Sr7LaBi6Br2 (Cm) was studied in r²SCAN+rVV10, where its energy of formation equals -1.3 eV/atom.
Within r2SCAN, CaAg2S2 (P-3m1) is found to have a net moment of 0.0 μB/atom.
Hf2TiRhIr2BiSb2 (I-4m2) was studied in Meep, on r²SCAN with the gap of HSE06, where its wire-grid extinction ratio at 365 nm equals 57.8 dB and its wire-grid transmittance at 365 nm equals 58 %.
Within r²SCAN+rVV10, Tl2HgS2 (P-1) is found to have a shear modulus of 7 GPa and a Young's modulus of 19 GPa.
CoPtSi (Pnma) was studied in r2SCAN, where its density equals 12.53 g/cm³, its energy above competing phases equals 77 meV/atom, its cohesive energy equals 5.49 eV/atom and its states at Fermi level equals 0.37 per eV per atom.
Within HSE06, GaGe2Si4As (R3m) is found to have a calculated band gap of 1.1 eV.
The (104) facet of MnFe2CoAl4 (P4/mmm) was studied in r2SCAN, where its work function equals 4.7 eV.
Within r²SCAN with the gap of HSE06, with independent particles, LiBa2ReH6 (Fm-3m) is found to have a film's extinction coefficient k at 193 nm of 1.27 and a film's refractive index n at 193 nm of 2.77.